We ran DFT-r2SCAN on CuInSn in I4mm (external pressure of 3 GPa) and found that its lattice parameter a is 3.101 angstrom, its lattice parameter c is 12.36 angstrom, its theoretical density is 8.296 g/cm^3, its mean nearest-neighbour distance is 2.808 angstrom, its minimum first-shell distance around Cu is 2.799 angstrom and its maximum first-shell Cu–neighbour separation r_max is 3.101 angstrom.

When Pb2SnTiO6 in P4/mmm (at 3 GPa) is calculated with DFT-PBEsol, the lattice parameter a is 3.988 angstrom, the lattice parameter c is 7.925 angstrom, the theoretical density is 8.920 g/cm^3, the mean nearest-neighbour distance is 2.121 angstrom and the ⟨d⟩ from the Sn site to its 6 NNs is 2.014 angstrom.

When Ti3VC2N2 in R-3m (-0.8% axial strain in the [0001] direction) is calculated with DFT-PBE, the lattice parameter a is 3.009 angstrom, the lattice parameter c is 29.19 angstrom, the theoretical density is 5.367 g/cm^3, the mean nearest-neighbour distance is 2.109 angstrom, the minimum first-shell distance around C is 2.097 angstrom and the maximum first-shell C–neighbour separation r_max is 2.115 angstrom.

When NbWMo2 in Cmm2 (-1.5% axial strain in the [100] direction) is calculated with DFT-PBE, the lattice parameter a is 3.145 angstrom, the lattice parameter b is 4.545 angstrom, the lattice parameter c is 9.098 angstrom, the theoretical density is 11.97 g/cm^3, the mean nearest-neighbour distance is 2.727 angstrom and the minimum first-shell distance around Nb is 2.763 angstrom.

When PdAuAl4 in R-3m is calculated with DFT-PBE, the lattice parameter a is 4.236 angstrom, the lattice parameter c is 20.88 angstrom, the theoretical density is 6.313 g/cm^3, the mean nearest-neighbour distance is 2.565 angstrom, the minimum first-shell distance around Al is 2.538 angstrom and the maximum first-shell Al–neighbour separation r_max is 2.992 angstrom.

When Zn4Ta2O9 in P-3c1 ((0001) biaxial strain, ε = -1%) is calculated with DFT-r2SCAN, the lattice parameter a is 5.132 angstrom, the lattice parameter c is 14.29 angstrom, the theoretical density is 7.819 g/cm^3, the mean nearest-neighbour distance is 1.947 angstrom, the minimum first-shell distance around O is 1.893 angstrom and the maximum first-shell O–neighbour separation r_max is 2.293 angstrom.

When KBiZr2O6 in Pmm2 (external pressure of 2.5 GPa) is calculated with DFT-PBE, the lattice parameter a is 4.117 angstrom, the lattice parameter b is 8.369 angstrom, the lattice parameter c is 4.216 angstrom, the theoretical density is 6.019 g/cm^3, the mean nearest-neighbour distance is 2.150 angstrom and the minimum first-shell distance around O is 1.985 angstrom.

When MgZnNF in P-6m2 ((0001) biaxial strain, ε = -1%) is calculated with DFT-PBEsol, the lattice parameter a is 3.475 angstrom, the lattice parameter c is 4.484 angstrom, the theoretical density is 4.345 g/cm^3, the mean nearest-neighbour distance is 2.006 angstrom, the minimum first-shell distance around Zn is 2.006 angstrom and the maximum first-shell Zn–neighbour separation r_max is 2.242 angstrom.

When TaW4GeSi9 in I4mm is calculated with DFT-PBE, the lattice parameter a is 3.250 angstrom, the lattice parameter c is 39.93 angstrom, the theoretical density is 9.780 g/cm^3 and the mean nearest-neighbour distance is 2.628 angstrom.

We ran DFT-r2SCAN on Ge5Si in P-3m1 and found that its lattice parameter a is 3.963 angstrom, its lattice parameter c is 19.64 angstrom, its theoretical density is 4.864 g/cm^3, its mean nearest-neighbour distance is 2.426 angstrom, its minimum first-shell distance around Si is 2.412 angstrom and its maximum first-shell Si–neighbour separation r_max is 2.419 angstrom.

We ran DFT-r2SCAN on MgZn2O3 in Imm2 (external pressure of 15 GPa) and found that its lattice parameter a is 3.149 angstrom, its lattice parameter b is 9.404 angstrom, its lattice parameter c is 4.394 angstrom, its theoretical density is 5.182 g/cm^3, its mean nearest-neighbour distance is 1.908 angstrom and its minimum first-shell distance around O is 1.897 angstrom.

When PbSi in I-4m2 is calculated with DFT-PBE, the lattice parameter a is 5.599 angstrom, the lattice parameter c is 3.148 angstrom, the theoretical density is 7.918 g/cm^3, the mean nearest-neighbour distance is 2.908 angstrom and the d_min(Pb–any atom) is 2.908 angstrom.